Computed values

compound  symmetry  case  method  remark  result
tetragonal Sn2Ge5Si5  P-4m2, No. 115  -  HLE16  -  calculated max. energy gap near E_F 0.704 eV; calculated energy gap between occupied and unoccupied states 0.704 eV
PtAgCu5Al  R3m  -  r2SCAN  -  density of states within about 0.2 eV of the Fermi energy 0.334 states/eV per atom
(11-20) rhombohedral ScNa2O6I surface  R-3, No. 148  thickness t = 8.2 Å  r2SCAN  -  electron affinity χ 5.3 eV
orthorhombic Bi3Sb5O4S8  Imm2, No. 44  -  PBEsol+D3  doubtful: it includes the strain energy of another functional's geometry  formation energy referenced to the P4/nmm phases of Bi2OS2 and Sb2OS2 -4.065 meV per atom
SrNiH6  R-3m  neutral H interstitial, 32-atom cell  HSE06  -  calculated max. energy gap near E_F 2.201 eV; calculated energy gap between occupied and unoccupied states 0.000 eV
Pd5CuSn2  Pbam  neutral Pd vacancy (site 1 of 3), 32-atom cell, from the pure elements  r2SCAN+D3(BJ)-ATM  -  formation enthalpy 1.3 eV
(1 0 0) tetragonal SnPtRuSc surface  I-4m2, No. 119  thickness t = 4.3 Å  vdW-DF3-opt1  doubtful: it includes the strain energy of another functional's geometry  surface energy per unit area 1.6 J m⁻²
HfTi2VO8  Cm  neutral O vacancy (site 8 of 8), 36-atom cell  HSE06  -  average displacement of first-nearest-neighbor atoms away from the defect site 0.224 angstrom; maximum host-atom displacement 0.415 angstrom